Computed values

r²SCAN run on yttrium zirconium oxide Y4Zr3O12 (P-1), calculated at 300 K finished: frequency below which phonons contribute 50% of κL = 65 cm⁻¹, frequency below which phonons contribute 90% of κL = 180 cm⁻¹
r²SCAN run on BaAg2SiS4 (I222) finished: Kurtz–Perry effective second-harmonic generation coefficient dKP = 5.11 pm/V, maximum second-order NLO coefficient d for co-polarized fundamental and SH waves = 6.98 pm/V, Miller's rule coefficient Δ = 0.052 pm/V
r²SCAN run on monoclinic ZnSiO3 pyroxene, calculated at 300 K finished: a-axis lattice thermal conductivity = 2.2 W/m·K, lattice thermal conductivity along the b axis = 2.1 W/m·K, κph ∥ c = 4.9 W/m·K
r²SCAN run on VP4 (C2/c), at 300 K finished: cubic-to-harmonic force ratio in percent at classical thermal displacements = 15, percent 4-phonon contribution to τ⁻¹ of heat-carrying phonons = 4, percentage of lattice thermal conductivity from wave-like tunnelling = 1